DFT results

| crystal | space group | case | method | remark | formation enthalpy [eV] |
|---|---|---|---|---|---|
| ScGa2AlO6 | R3 | neutral Ga vacancy defect (site 1 of 2), 40-atom supercell, referenced to the pure elements | MACE-MPA-0 (machine-learned potential) | - | 8.39 |
| hexagonal La2O2S | P-3m1 | neutral S vacancy defect, 30-atom supercell, referenced to the pure elements | MACE-MPA-0 (machine-learned potential) | - | 4.64 |
| Hf4Ti3IrSi8 | Pm | neutral Si vacancy (site 6 of 8), 32-atom cell, from the pure elements | r2SCAN | - | 1.36 |
| Pd2Si | Pnma | neutral Si vacancy defect, Pd-rich environment, 24 atoms per supercell | PBEsol | - | 0.13 |
| Mg3ZnO4 | Pm-3m | neutral H interstitial, 32-atom cell, from the pure elements | PBE | - | 3.19 |
| Mn2TeSe | R-3m | neutral Se vacancy defect, 28-atom supercell, referenced to the pure elements | PBE | doubtful: it includes the strain energy of another functional's geometry | 2.91 |
| Ta2O5 | Cmmm | neutral O vacancy defect (site 3 of 3), Ta-rich environment, 28 atoms per supercell | PBE | - | 2.31 |
| Hf4TiN5 | R-3m | neutral N vacancy defect (site 2 of 3), 30-atom supercell, referenced to the pure elements | revPBE | doubtful: it includes the strain energy of another functional's geometry | 3.28 |